Computed values

La-doped 180° (010) domain wall (La on the Hf site) in the polar orthorhombic Pca2_1 phase of HfO$_2$, tetragonal pattern preserved, polar layers aligned, ε = -2% biaxial ⊥ polar axis, q = -1, site (0, 0, 0) in the non-polar parent cell, 52 Å² of wall per defect / LDA on r²SCAN+rVV10 geometries (remark: not checked against measurements; the wall slides freely from some places; uncorrected for its images' field, which can attract the wall) / energy of attraction between the defect and the domain wall (negative if they repel): 0.418 eV
O vacancy at the 180° domain boundary on the (010) plane in polar Pca2₁ ZrO$_2$, tetragonal order retained and polar layers in registry across the DW, defect charge 0, site (0.25, 0.25, 0.25) of the nonpolar reference cell, O site coordination 4, 1 defect/54 Å² of DW / PBEsol on r²SCAN+rVV10 geometries (remark: not checked against measurements) / energy of attraction between the defect and the domain wall (negative if they repel): -0.019 eV / magnitude of the energy change of the defect from one domain to the other: 0.001 eV
Mg-doped 180° (010) domain wall (Mg on the Hf site) in the polar orthorhombic Pca2_1 phase of HfO$_2$, no sign change of the tetragonal X$_2$⁻ mode, polar layers in register, net charge -2, defect at fractional position (0, 0, 0) of the nonpolar parent, wall area 53 Å² per defect / LDA on r²SCAN+rVV10 geometries (remark: not checked against measurements; uncorrected for its images' field, which can attract the wall) / energy of attraction between the defect and the domain wall (negative if they repel): 0.062 eV / magnitude of the energy change of the defect from one domain to the other: 0.002 eV
H⁺ on O at the 180° domain wall on (110) of tetragonal PbTiO$_3$, a and b constrained to SrTiO$_3$ substrate values, total defect charge q = +1, defect at x, y, z = (0.5, 0.5, 0) in the non-polar parent phase cell, one per 91 Å² of wall area / LDA on r²SCAN+rVV10 geometries (remark: not checked against measurements; uncorrected for its images' field, which can attract the wall) / energy of attraction between the defect and the domain wall (negative if they repel): 0.171 eV / magnitude of the energy change of the defect from one domain to the other: 0.000 eV
yttrium substituting for gallium at the 180-degree domain wall on (11$\bar{2}$0) in wurtzite GaN, wall: armchair IDB, defect charge: 0, wall area per defect: 114 Å² / HSE06 on r²SCAN+rVV10 geometries (remark: not checked against measurements) / energy of attraction between the defect and the domain wall (negative if they repel): 0.108 eV / magnitude of the energy change of the defect from one domain to the other: 0.000 eV
Si on the Hf sublattice paired with a missing O atom at the 180° ferroelectric domain wall on (100) in polar orthorhombic (Pca2₁) HfO$_2$, tetragonal pattern inverted, polar layers in register, defect in charge state 0 at (0, 0, 0) and (0.25, -0.25, 0.25) (non-polar parent cell), 3-fold O site, wall coverage 1 per 51 Å² / LDA on r²SCAN+rVV10 geometries (remark: not checked against measurements; the defect partly reverses its neighbours; the wall is held partway through a step, so it depends on the defects' spacing) / energy of attraction between the defect and the domain wall (negative if they repel): 0.701 eV
boron substituting for gallium at the 180-degree domain wall on (11$\bar{2}$0) in wurtzite GaN, wall: armchair IDB, defect charge: 0, wall area per defect: 114 Å² / HSE06 on r²SCAN+rVV10 geometries (remark: not checked against measurements) / energy of attraction between the defect and the domain wall (negative if they repel): 0.277 eV / magnitude of the energy change of the defect from one domain to the other: 0.000 eV
nitrogen vacancy point defect sitting on the 180° wall between polar domains, wall plane (11$\bar{2}$0), in GaN with the wurtzite (B4) structure, wall: armchair IDB, defect charge: +1, wall area per defect: 114 Å² / LDA on r²SCAN+rVV10 geometries (remark: not checked against measurements; uncorrected for its images' field, which can attract the wall) / energy of attraction between the defect and the domain wall (negative if they repel): 0.300 eV / magnitude of the energy change of the defect from one domain to the other: 0.000 eV